Computed values

compound & case & functional & remark & d_TS(H–O) of the bond formed in the reaction [angstrom] & d_TS(Mo–H) of the bond formed in the reaction [angstrom] & H-H distance at the transition state, for a bond that the reaction breaks [angstrom] & minimum possible magnitude of the transition state's imaginary frequency [1/cm] \\
\hline
methylated amorphous SiO2 (a model of SiOCH), with 2.8 Si-CH3 and 1.4 OH per nm², carrying the product of O-H* + Mo(MeCp)(CO)2(NO) → O-Mo(CO)2(NO)* + MeCpH & reaction Mo(CO)2(NO)* + H2 → MoH(CO)2(NO)* + H* (with that H on an atom that held the fragment), A = 1.45 nm² per cell & r2SCAN+rVV10 & one patch of a glass that a learned potential made; the slab may have a lower form & 1.16 & 1.92 & 1.11 & 934 \\